Computed values

| crystal | space group | case | method | remark | result |
|---|---|---|---|---|---|
| Mo | Im-3m, no. 229 | self-supporting film (orientation (111), thickness 1.37 nm), 15 atomic layers | r²SCAN | not checked against measurements | excess energy over the bulk crystal (0 K) 0.467 eV/atom; excess energy per nominal surface area (0 K) 3.25 J/m² |
| gas-phase negative ion formation via e⁻ + InH<sub>3</sub>(OH<sub>2</sub>) → InH<sub>2</sub>(OH<sub>2</sub>) + H⁻ | - | - | CCSD(T)//ωB97X-D3(BJ) | not checked against measurements | thermochemical threshold energy at 0 K 2.40 eV |
| melt-quenched amorphous InGaZnO<sub>4</sub> (quench rate 270 K/ps) | - | O atom (of a hydroxyl; neighbours Zn at 1.98 Å (which has 4 O), Zn at 1.99 Å (5 O), In at 2.13 Å (5 O); H at 1.030 Å; 1.03 Å from the defect) at interstitial H (charge +1; as a hydroxyl; nearest metals Zn at 2.4 Å, Zn at 2.5 Å, Zn at 2.6 Å, Ga at 2.6 Å and In at 2.6 Å) | r²SCAN ΔSCF | a learned potential made the glass; without the cell's charged background, about 0.2 eV higher per unit of positive charge | core-level O 1s binding-energy shift (relative to its element's mean in the defect-free film) 0.93 eV |
| gas-phase dissociative electron attachment e⁻ + GeMe3(OCH2CF3) → GeMe3 + OCH2CF3⁻ | - | - | B2GP-PLYP-D3(BJ)//ωB97X-D3(BJ) | not checked against measurements | thermochemical threshold energy at 0 K 1.76 eV |
| gaseous BHEt | - | name: ethylhydridoboron | binary-encounter-Bethe (BEB) theory on Hartree-Fock orbitals with an ωB97M-V threshold | not checked against measurements | total electron-impact ionization cross section at 50 eV 7.77 Å²; total electron-impact ionization cross section at 70 eV 8.12 Å²; total electron-impact ionization cross section at 100 eV 7.80 Å²; total electron-impact ionization cross section at 200 eV 6.05 Å²; total electron-impact ionization cross section at 500 eV 3.49 Å²; total electron-impact ionization cross section at 1000 eV 2.10 Å² |
| Cd<sub>7</sub>Sc | Cmcm, no. 63 | r2SCAN structure, axes a < c < b | r²SCAN + SOC | - | product ρλ of resistivity and mean free path (constant mean free path, along a) 18.4 ×10⁻¹⁶ Ω m²; product ρλ of resistivity and mean free path (constant mean free path, along b) 16.9 ×10⁻¹⁶ Ω m²; product ρλ of resistivity and mean free path (constant mean free path, along c) 17.5 ×10⁻¹⁶ Ω m²; product ρλ of resistivity and mean free path (constant mean free path, from the conductivity's mean over directions) 17.6 ×10⁻¹⁶ Ω m² |
| SiCl<sub>4</sub> on Si-precovered (8.8 nm⁻²), Si-terminated C54-TiSi<sub>2</sub>(111) | - | 1.36 nm² cell | rev-vdW-DF2 | - | net Bader charge on the adsorbate -0.04 e; work function change on adsorption -0.11 eV; highest harmonic wavenumber of the adsorbate 593 cm-1 |
| hydroxylated m-ZrO<sub>2</sub>(-111) with 4.5 × 10¹⁴ bridging OH/cm² | - | tricarbonyl(trimethylenemethane)ruthenium adsorbed on a full inhibitor layer of 3-hexyne (bound by hexyne + H* → C6H11*; 3.0 per nm²), less one molecule per cell,, 1.33 nm² cell | transition-state theory on optB88-vdW//r²SCAN+rVV10 | not checked against measurements; the reference layer relaxed to a lower form; with estimated vibrations | Arrhenius activation energy of molecular desorption (250 °C) 0.73 eV; log10 of the rate constant of molecular desorption in s⁻¹ (150 °C) 9.8; log10 of the rate constant of molecular desorption in s⁻¹ (250 °C) 11.4; log10 of the rate constant of molecular desorption in s⁻¹ (350 °C) 12.6 |
| the reaction Rh(cod)(Cp)* → Rh(cod)* + (Cp)* on Rh(111) precovered with 5.1 H per nm² | - | 1.57 nm² cell, cod: 1,5-cyclooctadiene | rev-vdW-DF2 | this method missed its lab check on clean surfaces' barriers; the path may rise further; only an estimate, as no saddle converged | activation barrier from the adsorbed reactant 0.56 eV |
| bare ruthenium(0001) versus amorphous HfO<sub>2</sub>, OH coverage 6.7 nm⁻² | - | initial uptake of tetrakis(dimethylamido)hafnium after the inhibitor chlorotrimethylsilane (100 Pa; a full layer wherever it stays), precursor at 10 Pa | transition-state theory on rev-vdW-DF2//r²SCAN+rVV10 (no better than guessing on published processes) | this method missed its lab check on sticking probabilities; first steps on ideal surfaces, not a film's selectivity; one patch of a glass that a learned potential made; this approach missed its lab check on selectivity; uptake on HfO2 is rough; uptake on Ru(0001) may be too high | log10 of the uptake rate on Ru(0001) over that on HfO2 (150 °C) 0.0; log10 of the uptake rate on Ru(0001) over that on HfO2 (250 °C) 0.0 |
| the second intermediate in the aqueous cleavage of the Si-N bond of Si(NH2)2F-NHSiH3 (a cluster model of silicon nitride) by OH⁻ with N(CH3)4⁺ | - | 3 further explicit waters, etchant at 1 mol/L, its parts already together, associative path; at this point: adduct | ωB97M-V/SMD//B3LYP-D4 | - | Si-N Wiberg bond order (bond to the leaving group) 0.41; intrinsic atomic orbital charge on the central Si 1.80 e; intrinsic atomic orbital charge on the leaving N -0.96 e; Si-O Wiberg bond order (new bond) 0.67 |
| SO2 adsorbed on bare cubic TaN(100), distorted | - | coverage 0.65 per nm², intact | rev-vdW-DF2 | distant slab atoms move, so it may depend on the cell's size; the thin slab distorts; the surface is metastable, as it has a lower form | shortest bond from adsorbate O to surface Ta 2.11 Å |
| the gas-phase dissociative electron attachment e⁻ + BMe(OH2) → B(OH2)⁻ (as loosely held pieces) + CH3 | - | - | CCSD(T)//ωB97X-D3(BJ) | not checked against measurements | thermochemical threshold energy at 0 K -1.79 eV |
| H<sub>3</sub>PO<sub>4</sub>-promoted aqueous-phase hydrolysis of the Si-O linkage in the Si(OH)<sub>2</sub>F-OSi(OH)<sub>3</sub> cluster representing SiO<sub>2</sub> | - | 3 further explicit waters, etchant at 1 mol/L, associative path | LC-ωPBE-D3(BJ)/SMD//B3LYP-D4 | this method missed its lab check | Gibbs energy barrier at 25 °C (largest rise from the reactants or any minimum reached first) 50.9 kJ/mol; log10 of the Eyring rate per bond in s⁻¹ (25 °C, 1 mol/L of etchant) 3.9 |
| amorphous phase of In-Ga-Zn-O with 1:2:1 cation stoichiometry | - | H atom (neighbours Ga at 1.71 Å (which has 3 O); nearest O at 2.25 and 2.35 Å) with the most spin in its sphere at interstitial H (charge 0; as H on metal; nearest metals Ga at 1.7 Å, Ga at 2.7 Å, In at 2.9 Å, Ga at 3.0 Å and Ga at 3.1 Å) | LAK on r²SCAN geometries | a learned potential made the glass; this form is never the stable one in HSE06 | net s spin on the atom (in its PAW sphere) 0.245 electrons |
| amorphous SiO<sub>2</sub> with 4.1 OH per 100 Å² of surface | - | reaction [C2F3O2]* + HfCl4 → Cl* + [C2F3O2]HfCl3 at a full inhibitor layer of CF3COOH (bound by CF3COOH + OH* → C2O2F3* + H2O; 3.4 per nm²), 1.45 nm² cell | optB88-vdW//r²SCAN+rVV10 | not checked against measurements; an unconfirmed saddle; one patch of a glass that a learned potential made; the slab has a lower form | transition-state energy (relative to the separated reactants) 0.43 eV; activation barrier (from the adsorbed state) 1.19 eV |